First-principles data

o-HfO2 (Pca2₁, polar) (clamped to the polar phase's (001) plane at +1% biaxial strain, in its own lowest orientation) was studied in RPA@r2SCAN on r2SCAN+rVV10 geometries (remark: not checked against measurements), where its total energy relative to the ferroelectric orthorhombic (Pca2_1) film equals -4.7 meV per formula unit.

vacancy-compensated Y-doped Hf0.5Zr0.5O2 (monoclinic, P21/c) with 6.25% Y on cation sites and 1.56% vacancies on O sites (clamped to the polar phase's (111) plane at +3% biaxial strain, in its own lowest orientation, one quasi-random Hf15Zr15Y2O63 cell) was studied in r2SCAN (remark: not checked against measurements), where its total energy relative to the ferroelectric orthorhombic (Pca2_1) film equals -41.2 meV per formula unit.

HfO2:Ca (Pca2₁, 3.12% cation-site substitution, 1.56% of O sites vacant for charge balance) (clamped to the polar phase's (001) plane at +3% biaxial strain, in its own lowest orientation, one quasi-random Hf31CaO63 cell) was studied in r2SCAN+rVV10 (remark: not checked against measurements), where its total energy relative to the ferroelectric orthorhombic (Pca2_1) film equals -27.7 meV per formula unit.

orthorhombic antipolar HfO2 (space group No. 61, Pbca) containing strontium on 3.12% of its cation sites and charge-balancing oxygen vacancies on 1.56% of its O sites (clamped to the polar phase's (111) plane at +2% biaxial strain, in its own lowest orientation, one quasi-random Hf31SrO63 cell) was studied in PBEsol (remark: not checked against measurements), where its total energy relative to the ferroelectric orthorhombic (Pca2_1) film equals -7.4 meV per formula unit.

Within r2SCAN, polar orthorhombic (Pca21) Hf0.5Zr0.5O2 with Ge on 6.25% of the cation sites (clamped to the polar phase's (001) plane at -3% biaxial strain, in its own lowest orientation, one quasi-random Hf15Zr15Ge2O64 cell) (remark: not checked against measurements) is found to have a total energy relative to the ferroelectric orthorhombic (Pca2_1) film of -48.4 meV per formula unit.

vacancy-compensated Sc-doped ZrO2 (monoclinic, P21/c) with 6.25% Sc on cation sites and 1.56% vacancies on O sites (clamped to the polar phase's (111) plane at -1% biaxial strain, in its own lowest orientation, one quasi-random Zr30Sc2O63 cell) was studied in HSE06 on r2SCAN+rVV10 geometries (remark: not checked against measurements; the monoclinic phase is strongly distorted), where its total energy relative to the ferroelectric orthorhombic (Pca2_1) film equals 1.1 meV per formula unit.

monoclinic (P21/c) HfO2 with Al on 6.25% of the cation sites and compensating vacancies on 1.56% of the O sites (clamped to the polar phase's (111) plane at -2% biaxial strain, in its own lowest orientation, one quasi-random Hf30Al2O63 cell) was studied in LDA (remark: not checked against measurements; the polar phase is strongly distorted; the monoclinic phase is strongly distorted), where its total energy relative to the ferroelectric orthorhombic (Pca2_1) film equals 12.6 meV per formula unit.

Within r2SCAN, ZrO2:Ge (6.25 cat%) in the monoclinic P21/c phase (clamped to the polar phase's (001) plane at -1% biaxial strain, in its own lowest orientation, one quasi-random Zr30Ge2O64 cell) (remark: not checked against measurements) is found to have a total energy relative to the ferroelectric orthorhombic (Pca2_1) film of -29.2 meV per formula unit.

Within HSE06 on r2SCAN+rVV10 geometries, orthorhombic antipolar ZrO2 (space group No. 61, Pbca) containing strontium on 3.12% of its cation sites and charge-balancing oxygen vacancies on 1.56% of its O sites (clamped to the polar phase's (111) plane at +3% biaxial strain, in its own lowest orientation, one quasi-random Zr31SrO63 cell) (remark: not checked against measurements) is found to have a total energy relative to the ferroelectric orthorhombic (Pca2_1) film of 10.1 meV per formula unit.

Within LDA, polar orthorhombic (Pca21) HfO2 with Ba on 3.12% of the cation sites and compensating vacancies on 1.56% of the O sites (clamped to the polar phase's (001) plane at -2% biaxial strain, in its own lowest orientation, one quasi-random Hf31BaO63 cell) (remark: not checked against measurements) is found to have a total energy relative to the ferroelectric orthorhombic (Pca2_1) film of -23.5 meV per formula unit.

Within LDA, t-phase Hf0.5Zr0.5O2 (space group P42/nmc) with 6.25 cation% Ti (clamped to the polar phase's (001) plane at -1% biaxial strain, in its own lowest orientation, one quasi-random Hf15Zr15Ti2O64 cell) (remark: the same calculation in r2SCAN+rVV10 missed its lab check) is found to have a total energy relative to the ferroelectric orthorhombic (Pca2_1) film of 36.1 meV per formula unit.

t-phase ZrO2 (space group P42/nmc) with 6.25 cation% Ce (clamped to the polar phase's (111) plane at 0% biaxial strain, in its own lowest orientation, one quasi-random Zr30Ce2O64 cell) was studied in PBEsol (remark: the same calculation in r2SCAN+rVV10 missed its lab check), where its total energy relative to the ferroelectric orthorhombic (Pca2_1) film equals 15.7 meV per formula unit.

Within r2SCAN+rVV10, vacancy-compensated La-doped Hf0.5Zr0.5O2 (monoclinic, P21/c) with 6.25% La on cation sites and 1.56% vacancies on O sites (clamped to the polar phase's (111) plane at 0% biaxial strain, in its own lowest orientation, one quasi-random Hf15Zr15La2O63 cell) (remark: not checked against measurements; the monoclinic phase is strongly distorted) is found to have a total energy relative to the ferroelectric orthorhombic (Pca2_1) film of 64.8 meV per formula unit.

polar orthorhombic (Pca21) Hf0.5Zr0.5O2 with Mg on 3.12% of the cation sites and compensating vacancies on 1.56% of the O sites (clamped to the polar phase's (111) plane at +1% biaxial strain, in its own lowest orientation, one quasi-random Zr16Hf15MgO63 cell) was studied in r2SCAN (remark: not checked against measurements), where its total energy relative to the ferroelectric orthorhombic (Pca2_1) film equals 0.0 meV per formula unit.

Gd-doped, O-deficient tetragonal Hf0.5Zr0.5O2 (P42/nmc) with Gd on 6.25% of cation sites and compensating vacancies on 1.56% of O sites (clamped to the polar phase's (111) plane at -2% biaxial strain, in its own lowest orientation, one quasi-random Hf15Zr15Gd2O63 cell) was studied in r2SCAN (remark: the same calculation in r2SCAN+rVV10 missed its lab check; the tetragonal cell is distorted, and is tetragonal only on average), where its total energy relative to the ferroelectric orthorhombic (Pca2_1) film equals -5.3 meV per formula unit.

Mg-doped, O-deficient tetragonal ZrO2 (P42/nmc) with Mg on 3.12% of cation sites and compensating vacancies on 1.56% of O sites (clamped to the polar phase's (111) plane at -1% biaxial strain, in its own lowest orientation, one quasi-random Zr31MgO63 cell) was studied in r2SCAN+rVV10 (remark: this method missed its lab check), where its total energy relative to the ferroelectric orthorhombic (Pca2_1) film equals 11.2 meV per formula unit.

polar orthorhombic (Pca21) ZrO2 (clamped to the polar phase's (111) plane at +2% biaxial strain, in its own lowest orientation) was studied in PBEsol (remark: not checked against measurements), where its total energy relative to the ferroelectric orthorhombic (Pca2_1) film equals 0.0 meV per formula unit.

Within HSE06 on r2SCAN+rVV10 geometries, cerium-doped o-Hf0.5Zr0.5O2 (Pbcn), dopant content 6.25% of cation sites (clamped to the polar phase's (001) plane at -2% biaxial strain, in its own lowest orientation, one quasi-random Hf15Zr15Ce2O64 cell) (remark: not checked against measurements) is found to have a total energy relative to the ferroelectric orthorhombic (Pca2_1) film of -14.0 meV per formula unit.

t-phase ZrO2 (space group P42/nmc) with 6.25 cation% Ti (clamped to the polar phase's (111) plane at -1% biaxial strain, in its own lowest orientation, one quasi-random Zr30Ti2O64 cell) was studied in PBEsol (remark: the same calculation in r2SCAN+rVV10 missed its lab check), where its total energy relative to the ferroelectric orthorhombic (Pca2_1) film equals 13.9 meV per formula unit.

Within r2SCAN+rVV10, Hf0.5Zr0.5O2:Ga (Pca2₁, 6.25% cation-site substitution, 1.56% of O sites vacant for charge balance) (clamped to the polar phase's (001) plane at -2% biaxial strain, in its own lowest orientation, one quasi-random Hf15Zr15Ga2O63 cell) (remark: not checked against measurements) is found to have a total energy relative to the ferroelectric orthorhombic (Pca2_1) film of -20.9 meV per formula unit.

Hf0.5Zr0.5O2:Si (6.25 cat%) in the monoclinic P21/c phase (clamped to the polar phase's (111) plane at -1% biaxial strain, in its own lowest orientation, one quasi-random Hf15Zr15Si2O64 cell) was studied in LDA (remark: not checked against measurements; the monoclinic phase is strongly distorted), where its total energy relative to the ferroelectric orthorhombic (Pca2_1) film equals 8.0 meV per formula unit.

Within r2SCAN+rVV10, Hf0.5Zr0.5O2, o-phase, Pbca, antipolar (clamped to the polar phase's (111) plane at +1% biaxial strain, in its own lowest orientation, one quasi-random Hf16Zr16O64 cell) (remark: not checked against measurements) is found to have a total energy relative to the ferroelectric orthorhombic (Pca2_1) film of -11.7 meV per formula unit.

HfO2 + 6.25 at.% Si (cation basis), orthorhombic Pbca, antipolar (clamped to the polar phase's (111) plane at +2% biaxial strain, in its own lowest orientation, one quasi-random Hf30Si2O64 cell) was studied in LDA (remark: not checked against measurements; the polar phase is strongly distorted), where its total energy relative to the ferroelectric orthorhombic (Pca2_1) film equals 32.2 meV per formula unit.

HfO2:Ti (6.25 cat%) in the monoclinic P21/c phase (clamped to the polar phase's (111) plane at -1% biaxial strain, in its own lowest orientation, one quasi-random Hf30Ti2O64 cell) was studied in HSE06 on r2SCAN+rVV10 geometries (remark: not checked against measurements; the monoclinic phase is strongly distorted), where its total energy relative to the ferroelectric orthorhombic (Pca2_1) film equals -23.3 meV per formula unit.

orthorhombic antipolar HfO2 (space group No. 61, Pbca) containing magnesium on 3.12% of its cation sites and charge-balancing oxygen vacancies on 1.56% of its O sites (clamped to the polar phase's (111) plane at -3% biaxial strain, in its own lowest orientation, one quasi-random Hf31MgO63 cell) was studied in HSE06 on r2SCAN+rVV10 geometries (remark: not checked against measurements), where its total energy relative to the ferroelectric orthorhombic (Pca2_1) film equals -22.1 meV per formula unit.

tetragonal Hf0.5Zr0.5O2 (P42/nmc) whose O sites are 1.56% vacant, uncompensated (clamped to the polar phase's (001) plane at -2% biaxial strain, in its own lowest orientation, one quasi-random Hf16Zr16O63 cell) was studied in r2SCAN (remark: the same calculation in r2SCAN+rVV10 missed its lab check), where its total energy relative to the ferroelectric orthorhombic (Pca2_1) film equals 45.4 meV per formula unit.

Within PBEsol, Ba-doped, O-deficient tetragonal ZrO2 (P42/nmc) with Ba on 3.12% of cation sites and compensating vacancies on 1.56% of O sites (clamped to the polar phase's (001) plane at 0% biaxial strain, in its own lowest orientation, one quasi-random Zr31BaO63 cell) (remark: the same calculation in r2SCAN+rVV10 missed its lab check; the tetragonal cell has distorted in this method) is found to have a total energy relative to the ferroelectric orthorhombic (Pca2_1) film of 27.9 meV per formula unit.

Within r2SCAN+rVV10, monoclinic (P21/c) Hf0.5Zr0.5O2 with Al on 6.25% of the cation sites and compensating vacancies on 1.56% of the O sites (clamped to the polar phase's (111) plane at -2% biaxial strain, in its own lowest orientation, one quasi-random Hf15Zr15Al2O63 cell) (remark: not checked against measurements; the polar phase is strongly distorted; the monoclinic phase is strongly distorted) is found to have a total energy relative to the ferroelectric orthorhombic (Pca2_1) film of 12.9 meV per formula unit.

Within LDA, baddeleyite-type (P21/c) HfO2 with 3.12% of O sites left empty and no charge compensation of the vacancies (clamped to the polar phase's (001) plane at 0% biaxial strain, in its own lowest orientation, Hf32O62 cell) (remark: not checked against measurements) is found to have a total energy relative to the ferroelectric orthorhombic (Pca2_1) film of -37.1 meV per formula unit.

Sc-doped, O-deficient tetragonal Hf0.5Zr0.5O2 (P42/nmc) with Sc on 6.25% of cation sites and compensating vacancies on 1.56% of O sites (clamped to the polar phase's (001) plane at -2% biaxial strain, in its own lowest orientation, one quasi-random Hf15Zr15Sc2O63 cell) was studied in r2SCAN (remark: the same calculation in r2SCAN+rVV10 missed its lab check), where its total energy relative to the ferroelectric orthorhombic (Pca2_1) film equals 31.2 meV per formula unit.

Within r2SCAN+rVV10, polar orthorhombic (Pca21) HfO2 with Ce on 6.25% of the cation sites (clamped to the polar phase's (111) plane at +2% biaxial strain, in its own lowest orientation, one quasi-random Hf30Ce2O64 cell) (remark: not checked against measurements) is found to have a total energy relative to the ferroelectric orthorhombic (Pca2_1) film of 0.0 meV per formula unit.

Within r2SCAN+rVV10, antipolar orthorhombic (Pbca) ZrO2 with Ca on 3.12% of the cation sites and compensating vacancies on 1.56% of the O sites (clamped to the polar phase's (111) plane at 0% biaxial strain, in its own lowest orientation, one quasi-random Zr31CaO63 cell) (remark: not checked against measurements) is found to have a total energy relative to the ferroelectric orthorhombic (Pca2_1) film of -11.0 meV per formula unit.